| Formula | Symmetry | Case | Functional | Remark | Result |
|---|---|---|---|---|---|
| In-Ga-O in the amorphous phase (In:Ga at. ratio 1:5) | - | O atom (bonded to 3 Ga; 3.66 Å from the defect) at interstitial H (charge -1; as a hydroxyl; nearest metals Ga at 2.6 Å, Ga at 2.6 Å, Ga at 2.7 Å, Ga at 2.8 Å and Ga at 3.0 Å) | HSE06 on r2SCAN geometries | such values missed their lab check; a learned potential made the glass; metals trap two of the electrons, and in HSE06 such forms are almost never as stable as charge +1; includes a lasting rearrangement of the glass | quadrupole coupling C_Q of ¹⁷O 6.18 MHz |
| monoclinic HfO₂ | - | V_O-N_O complex, on the O site with 3 Hf neighbours at a mean 2.08 Å and the O site with 3 Hf neighbours at a mean 2.08 Å, net spin 1 μB at charge +2 and 0 μB at charge +1, in a metastable form at charge +1 | DD-r2SCAN | one charge is never the lowest (negative U); such values missed their lab check | relaxation energy (charge +2, from the geometry of charge +1) 1.24 eV; Huang Rhys factor (charge +2, from the geometry of charge +1) 38; effective phonon energy (charge +2, along the +2/+1 configuration coordinate) 28 meV; relaxation energy (charge +1, from the geometry of charge +2) 1.26 eV; Huang Rhys factor (charge +1, from the geometry of charge +2) 36; effective phonon energy (charge +1, along the +2/+1 configuration coordinate) 30 meV |
| mono-H-terminated Ge(111), one H per top-layer Ge | - | etch step (*Ge)GeHCl2 + H(g) → *Ge• + GeH2Cl2(g) (H• breaking the last Ge-Ge back bond), 1.25 nm² cell | rev-vdW-DF2//r2SCAN+rVV10 | not checked against measurements; its electronic state is in doubt | reaction energy (from the separated reactants to the separated products) -1.25 eV |
| MoSi₂ | I4/mmm | Pᵢ center, most stable site, P next to 4 Si and 4 Mo, P taken from P2 gas | r²SCAN | not checked against measurements | solution energy (without zero-point energy) 4.75 eV; solution energy (with zero-point energy) 4.80 eV |
| alpha-Al₂O₃ | R3̄c | V_O-N_O complex, net spin 0 μB at charge +3 and 1 μB at charge +2, in a metastable form at charge +2 | HISS | it has rearranged away from the named sites; a lower electronic state was found; other motions may carry the capture; the carrier moves to other atoms on the way, and a lower barrier may exist; one vibration describes it poorly; such barriers missed their lab check, and real ones can be far lower | Marcus capture barrier (electron capture at charge +3) 0.73 eV |
| vapor-phase protonolysis of Sb(N(CH₃)₂)3 with HI, yielding Sb(N(CH₃)₂)2I + HN(CH₃)₂ | - | - | collision theory for hard spheres 5 Å across | not checked against measurements; no saddle was found, and the real rate may be far lower | log10 of an upper bound on the rate constant in cm³ molecule⁻¹ s⁻¹ (100 °C, high-pressure limit) -9.6; log10 of an upper bound on the rate constant in cm³ molecule⁻¹ s⁻¹ (200 °C, high-pressure limit) -9.6; log10 of an upper bound on the rate constant in cm³ molecule⁻¹ s⁻¹ (300 °C, high-pressure limit) -9.5; log10 of an upper bound on the rate constant in cm³ molecule⁻¹ s⁻¹ (400 °C, high-pressure limit) -9.5 |
| YAl3N4 | Cm | Cd on Al's site, an ordered alloy, on the 2a site with 4 N neighbours at a mean 1.96 Å, in the growth that favours it most, with chemical potentials relative to the elements of 0 eV for Cd and -2.23 eV for Al | r2SCAN with HSE06 band edges | the host itself is unstable; the chemical potentials are unsure; not converged with the cell's size; not checked against measurements | formation energy with Fermi level at valence band top (charge -1) 3.05 eV; formation energy with Fermi level in mid gap 1.19 eV |
| α-cristobalite SiO2(101) with 4.9 single silanols per nm² | - | C atom (in C5H7NiO2; bonded to O and 2 C; one of 2 alike) of the adsorbed product of the step O-H* + Ni(acac)2 → O-Ni(acac)* + Hacac, coverage 0.61 per nm² | r2SCAN on r2SCAN+rVV10 geometries | the product may have lower forms | Bader charge of C (ground state) 0.76 e; Bader charge of C (with the core hole, counting its charge) -0.35 e; adsorbate's gain of Bader electrons with the core hole (which overstates the charge transfer) 0.17 |